Simulation summary

[r²SCAN+SOC] Na2SrTa2O7 in I4/mmm, tetragonal: valence-band spin-splitting energy = 0.00 meV, spin-splitting parameter α of the valence band = 0.00 eV Å, conduction band spin-splitting energy = 0.00 meV, coefficient α of the linear-in-k spin splitting in the conduction band = 0.00 eV Å
[r²SCAN+SOC] AcAu3Sc4O12 in Im-3, cubic: valence-band spin-splitting energy = 0.00 meV, spin-splitting parameter α of the valence band = 0.00 eV Å, CB split-off energy = 0.017 eV, conduction band spin-splitting energy = 0.00 meV, coefficient α of the linear-in-k spin splitting in the conduction band = 0.00 eV Å
[r²SCAN+SOC] CdAl2GeO6 in C2/c: valence-band spin-splitting energy = 0.00 meV, spin-splitting parameter α of the valence band = 0.00 eV Å, conduction band spin-splitting energy = 0.00 meV, coefficient α of the linear-in-k spin splitting in the conduction band = 0.00 eV Å
[r²SCAN+SOC] LiSc(CO3)2 in R-3, rhombohedral: valence-band spin-splitting energy = 0.00 meV, spin-splitting parameter α of the valence band = 0.00 eV Å, conduction band spin-splitting energy = 0.00 meV, coefficient α of the linear-in-k spin splitting in the conduction band = 0.00 eV Å
[r²SCAN+SOC] CsTl2HCl4 in Fmm2: valence-band spin-splitting energy = 0.00 meV, spin-splitting parameter α of the valence band = 0.06 eV Å, conduction band spin-splitting energy = 120 meV, coefficient α of the linear-in-k spin splitting in the conduction band = 0.57 eV Å
[r²SCAN+SOC] triclinic Sr2V2O7: valence-band spin-splitting energy = 0.00 meV, spin-splitting parameter α of the valence band = 0.00 eV Å, conduction band spin-splitting energy = 0.00 meV, coefficient α of the linear-in-k spin splitting in the conduction band = 0.00 eV Å
[r²SCAN+SOC] Pb2HgO2(SO4) in C2, monoclinic: valence-band spin-splitting energy = 4 meV, spin-splitting parameter α of the valence band = 0.09 eV Å, conduction band spin-splitting energy = 24 meV, coefficient α of the linear-in-k spin splitting in the conduction band = 0.31 eV Å
[r²SCAN+SOC] NaBO2 in R-3c, rhombohedral: valence-band spin-splitting energy = 0.00 meV, spin-splitting parameter α of the valence band = 0.00 eV Å, conduction band spin-splitting energy = 0.00 meV, coefficient α of the linear-in-k spin splitting in the conduction band = 0.00 eV Å